1. RuRbCsCl4Br2 in I-4m2: LDA density of states within about 0.2 eV of the Fermi level 0.674 states/eV per atom, spin polarisation near the Fermi level -98.70 %, largest spin moment on one atom 1.353 μB